First-principles data

[r2SCAN+rVV10] atomic H adsorbed on hydroxylated hexagonal La2O3(0001), with 10.0 OH per nm², coverage 0.83 per nm² (remark: a self-trapped state could be lower; distant slab atoms move, so it may depend on the cell's size; one of several forms of this termination; the surface is metastable, as it has a lower form): d_min(H_ads-La_surf) = 2.48 angstrom, d_min(H_ads-O_surf) = 1.00 angstrom